DFT results

According to r2SCAN+rVV10, a neutral As atom on P's site in clean InP(111)A-2×2 (1.80 nm² cell) (remark: this method missed its lab check) has an E_seg (layer 6 → layer 2, fourfold site), negative if favorable of -0.09 eV, a segregation energy from layer 6 to a threefold site in layer 2, negative if favored of -0.23 eV and a segregation energy from the sixth to the fourth atomic layer, negative if favourable of -0.03 eV.